At the N12 level, Hf$_{3}$Sc$_{5}$N$_{8}$ (R$\bar{3}$m, no. 166) shows a density of states within about 0.4 eV of the Fermi level of 0.209 states/eV per atom. At the PBEsol+DMFT level, L12 Co$_{3}$Ta (-3% axial strain in the [111] direction) shows a largest lasting moment of a d shell in the paramagnet of 0.200 μB, a largest instantaneous moment of a d shell of 1.432 μB and a mass enhancement of the quasiparticles of 1.466.